Simulation summary

When ZnFeO2 in P4/mmm is calculated with DFT (r2SCAN), the density of states within about 0.2 eV of the Fermi level is 0.320 states/eV per atom, the mean Fermi velocity is 4.487 10⁵ m/s, the spin polarisation near the Fermi level is -57.26 % and the largest spin moment on one atom is 3.216 μB.
We ran HSE06@PBE on In2GaAlN4 in P3m1 and found that its calculated smallest direct gap is 1.509 eV.
When intermetallic Cd3In in Pm-3m is calculated with DFT (r2SCAN), the density of states within about 0.2 eV of the Fermi level is 0.315 states/eV per atom, the mean Fermi velocity is 14.24 10⁵ m/s, the elastic constant C11 is 80.54 GPa, the elastic constant C12 is 35.09 GPa and the elastic constant C44 is -1.46 GPa.
We ran MACE-MPA-0 (machine-learned potential) on sodium lanthanum titanate (NaLaTi2O6) in P4/mmm (remark: without LO-TO splitting) and found that its highest zone-center phonon frequency is 781 cm-1.
When CuAsPCl in P3m1 is calculated with MACE-MPA-0+D3(BJ) (machine-learned potential), the lowest optical phonon at the zone centre (negative if imaginary) is 32.63 cm⁻¹.
We ran DFT-PBEsol on rutile-type vanadium(II) fluoride (+0.5% (001) biaxial strain) and found that its lowest optical phonon at the zone centre (negative if imaginary) is 44.33 cm⁻¹.
We ran DFT (LDA) on Ta2MoRu3Si3 (tantalum molybdenum ruthenium silicide) in Amm2 and found that its density of states within about 0.2 eV of the Fermi level is 0.685 states/eV per atom.
We ran GW (G₀W₀@LDA) on rock salt lead sulfide and found that its calculated smallest direct gap is 0.772 eV. Experiment gives it a smallest direct gap of 0.41 eV (rocksalt, 300 K).